{"compound": "In3 Ir1 Rh1 Zr3", "space_group": "P-6", "method": "r²SCAN", "worst-axis ρ0λ [×10⁻¹⁶ Ω m²]": 40.0}